DFT results

Crystal  System  Functional  Remark  ΔE$_{sol}$ for host + monoclinic TaON → doped host + monoclinic ZrO$_2$ [eV per Ta]  Change in vacuum-level offset upon doping (face nearer the dopants minus far face) [eV]
vacuum-separated ZrO$_2$ ($\bar{1}$11) slab containing 6 cation layers and constructed from the monoclinic structure (space group P21/c)  bare faces, Ta/N codoping (1 Ta replacing Zr, 1 N replacing O) per 44 Å², in the outermost cation layer  r²SCAN+rVV10  not checked against measurements  0.126  -0.20